[PBE0-D3(BJ)] the gas-phase reaction ReCp(C2H4)(CO)2 → ReCp(C2H4)(CO) + CO (remark: not checked against measurements): bond dissociation enthalpy at 298 K = 264.4 kJ/mol, reaction entropy at 298 K and 1 bar = 159 J/(mol K)
[PBE0-D3(BJ)] the gas-phase reaction WCl2(OH)4 → WCl(OH)4 + Cl: bond dissociation enthalpy at 298 K = 262.4 kJ/mol, reaction entropy at 298 K and 1 bar = 137 J/(mol K)
[PBE0-D3(BJ)] gas-phase reaction AlCl2(OtBu) → AlCl2 + OtBu (remark: not checked against measurements): bond dissociation enthalpy at 298 K = 452.0 kJ/mol, reaction entropy at 298 K and 1 bar = 182 J/(mol K)
[r2SCAN-D4//PBE0-D3(BJ)] gas-phase reaction TeEt2 → TeEt + Et: bond dissociation enthalpy at 298 K = 192.7 kJ/mol
[r2SCAN-D4//PBE0-D3(BJ)] the gas-phase reaction SnMe3(NEtMe) → SnMe3 + NEtMe (remark: not checked against measurements): bond dissociation enthalpy at 298 K = 234.8 kJ/mol
[CCSD(T)//PBE0-D3(BJ)] gas-phase reaction SnEtCl3 → SnEtCl2 + Cl: bond dissociation enthalpy at 298 K = 362.9 kJ/mol
[ωB97M-V//PBE0-D3(BJ)] the gas-phase reaction CuCl(PF3) → CuCl + PF3 (remark: this method missed its lab check; unsure, as CCSD(T) disagrees): bond dissociation enthalpy at 298 K = 139.5 kJ/mol, Gibbs energy of reaction at 298 K and 1 bar = 94 kJ/mol, Gibbs energy of reaction at 500 K and 1 bar = 62 kJ/mol, Gibbs energy of reaction at 700 K and 1 bar = 31 kJ/mol
[ωB97M-V//PBE0-D3(BJ)] gas-phase reaction CuCl(NMe3) → CuCl + NMe3 (remark: this method missed its lab check; unsure, as CCSD(T) disagrees): bond dissociation enthalpy at 298 K = 173.2 kJ/mol, Gibbs energy of reaction at 298 K and 1 bar = 128 kJ/mol, Gibbs energy of reaction at 500 K and 1 bar = 95 kJ/mol, Gibbs energy of reaction at 700 K and 1 bar = 64 kJ/mol
[PBE0-D3(BJ)] gas-phase reaction MoO(OEt)4 → MoO(OEt)3 + OEt (remark: not checked against measurements): bond dissociation enthalpy at 298 K = 258.6 kJ/mol, reaction entropy at 298 K and 1 bar = 223 J/(mol K)
[CCSD(T)//PBE0-D3(BJ)] the gas-phase reaction TaH2 → TaH + H (remark: not checked against measurements; spin-orbit coupling is treated only roughly; a ground state's spin is unsure; the program warned about an electronic state): bond dissociation enthalpy at 298 K = 287.4 kJ/mol
[ωB97M-V//PBE0-D3(BJ)] gas-phase reaction Si(CH2SiMe3)F3 → SiF3 + CH2SiMe3: bond dissociation enthalpy at 298 K = 438.8 kJ/mol, Gibbs energy of reaction at 298 K and 1 bar = 381 kJ/mol, Gibbs energy of reaction at 500 K and 1 bar = 341 kJ/mol, Gibbs energy of reaction at 700 K and 1 bar = 300 kJ/mol
[r2SCAN-D4//PBE0-D3(BJ)] gas-phase reaction Hf(NHiPr)(NMe2)3 → Hf(NMe2)3 + NHiPr (remark: not checked against measurements): bond dissociation enthalpy at 298 K = 395.3 kJ/mol
[ωB97M-V//PBE0-D3(BJ)] gas-phase reaction SbMe2(iBu) → SbMe2 + iBu: bond dissociation enthalpy at 298 K = 238.1 kJ/mol, Gibbs energy of reaction at 298 K and 1 bar = 182 kJ/mol, Gibbs energy of reaction at 500 K and 1 bar = 142 kJ/mol, Gibbs energy of reaction at 700 K and 1 bar = 102 kJ/mol
[CCSD(T)//PBE0-D3(BJ)] gas-phase reaction B(NH2)(NMe2)2 → B(NMe2)2 + NH2 (remark: not checked against measurements): bond dissociation enthalpy at 298 K = 509.2 kJ/mol
[CCSD(T)//PBE0-D3(BJ)] gas-phase reaction ZnEt2 → ZnEt + Et (remark: the same calculation in ωB97M-V missed its lab check): bond dissociation enthalpy at 298 K = 290.4 kJ/mol
[PBE0-D3(BJ)] gas-phase reaction SiH2Et2 → SiHEt2 + H: bond dissociation enthalpy at 298 K = 369.9 kJ/mol, reaction entropy at 298 K and 1 bar = 125 J/(mol K)
[ωB97M-V//PBE0-D3(BJ)] the gas-phase reaction BH3(py) → BH3 + pyridine, py: pyridine (remark: this method missed its lab check): bond dissociation enthalpy at 298 K = 136.6 kJ/mol, Gibbs energy of reaction at 298 K and 1 bar = 95 kJ/mol, Gibbs energy of reaction at 500 K and 1 bar = 66 kJ/mol, Gibbs energy of reaction at 700 K and 1 bar = 37 kJ/mol
[CCSD(T)//PBE0-D3(BJ)] gas-phase reaction GaH2Et → GaH2 + Et (remark: not checked against measurements): bond dissociation enthalpy at 298 K = 300.8 kJ/mol
[PBE0-D3(BJ)] gas-phase reaction SiF(OH)3 → SiF(OH)2 + OH (remark: not checked against measurements): bond dissociation enthalpy at 298 K = 550.4 kJ/mol, reaction entropy at 298 K and 1 bar = 164 J/(mol K)
[ωB97M(2)//PBE0-D3(BJ)] the gas-phase reaction Li(dmap) → Li + dmap, dmap: 1-dimethylamino-2-propoxo (remark: not checked against measurements): bond dissociation enthalpy at 298 K = 415.4 kJ/mol
[ωB97M(2)//PBE0-D3(BJ)] gas-phase reaction GaCl2Br → GaCl2 + Br (remark: not checked against measurements): bond dissociation enthalpy at 298 K = 348.2 kJ/mol
[r2SCAN-D4//PBE0-D3(BJ)] the gas-phase reaction ZrCl4(NH3) → ZrCl4 + NH3 (remark: not checked against measurements): bond dissociation enthalpy at 298 K = 89.6 kJ/mol
[PBE0-D3(BJ)] gas-phase reaction SnF4(SMe2) → SnF4 + Me2S (remark: not checked against measurements): bond dissociation enthalpy at 298 K = 97.1 kJ/mol, reaction entropy at 298 K and 1 bar = 150 J/(mol K)
[ωB97M-V//PBE0-D3(BJ)] gas-phase reaction Co(acac)(CO)2 → Co(CO)2 + acac, acac: acetylacetonato (remark: not checked against measurements; a ground state's spin is unsure): bond dissociation enthalpy at 298 K = 350.6 kJ/mol, Gibbs energy of reaction at 298 K and 1 bar = 300 kJ/mol, Gibbs energy of reaction at 500 K and 1 bar = 264 kJ/mol, Gibbs energy of reaction at 700 K and 1 bar = 228 kJ/mol
[PBE0-D3(BJ)] gas-phase reaction InEt2 → InEt + Et (remark: not checked against measurements): bond dissociation enthalpy at 298 K = 93.9 kJ/mol, reaction entropy at 298 K and 1 bar = 165 J/(mol K)
[CCSD(T)//PBE0-D3(BJ)] gas-phase reaction BiMe3 → BiMe2 + Me (remark: not checked against measurements): bond dissociation enthalpy at 298 K = 214.6 kJ/mol
[CCSD(T)//PBE0-D3(BJ)] gas-phase reaction WCl5(NHMe2) → WCl5 + HNMe2 (remark: spin-orbit coupling is treated only roughly): bond dissociation enthalpy at 298 K = 132.9 kJ/mol
[r2SCAN-D4//PBE0-D3(BJ)] gas-phase reaction AlF3(NMe3) → AlF3 + NMe3 (remark: this method missed its lab check): bond dissociation enthalpy at 298 K = 192.9 kJ/mol
[ωB97M(2)//PBE0-D3(BJ)] gas-phase reaction SeMe(SiH3) → SeMe + SiH3: bond dissociation enthalpy at 298 K = 311.2 kJ/mol
[ωB97M(2)//PBE0-D3(BJ)] gas-phase reaction TaH → Ta + H (remark: not checked against measurements; spin-orbit coupling is treated only roughly; a ground state's spin is unsure): bond dissociation enthalpy at 298 K = 221.4 kJ/mol
[CCSD(T)//PBE0-D3(BJ)] gas-phase reaction ZrCl4(PMe3) → ZrCl4 + PMe3 (remark: not checked against measurements): bond dissociation enthalpy at 298 K = 97.2 kJ/mol
[r2SCAN-D4//PBE0-D3(BJ)] gas-phase reaction TaCl4(OiPr) → TaCl4 + OiPr (remark: not checked against measurements): bond dissociation enthalpy at 298 K = 392.3 kJ/mol